Ca4Pd4ZnAg in C2/m, No. 12 by optPBE-vdW → density of states within about 0.4 eV of the Fermi energy 0.386 states/eV per atom, energy relative to the composition-weighted average of Ca2Pd2Zn and Ca2Pd2Ag in their Immm forms -4.812 meV/atom
MgCoGe in P4/nmm, +0.75% biaxial strain in the (001) plane by HSE06 hybrid DFT → atomic volume 15.3 A^3/atom
ZrS2 in P63mc, No. 186 by rVV10 → wavenumber of the lowest-lying optical phonon at the Brillouin zone centre (negative if imaginary) 22.90 cm^-1
Ti2VMoN2 in Imm2, No. 44, -2% [001] uniaxial strain by r2SCAN meta-GGA → wavenumber of the lowest-lying optical phonon at the Brillouin zone centre (negative if imaginary) 158.6 cm^-1
MgCd3Se4 in P-43m by GGA-PBEsol → lattice thermal conductivity (κ_xx + κ_yy + κ_zz)/3 at 300 K 5.497 W/m·K, mean κ_lat of the monoisotopic crystal at T = 300 K 5.587 W/m·K
Ruddlesden-Popper Ba2SnO4 in I4/mmm, +3% shear strain between [001] and [100] by HSE06 hybrid DFT → wavenumber of the lowest-lying optical phonon at the Brillouin zone centre (negative if imaginary) 87.15 cm^-1
CuSb2 in Pnnm, No. 58 by SevenNet-0 (machine-learned potential) (remark: doubtful: it relaxed to a cell whose proportions differ from the given one's by over 8%) → atomic volume 23.1 A^3/atom
NbMo4Pt2Al in P-4m2, No. 115 by r²SCAN+SOC → atomic volume 15.7 A^3/atom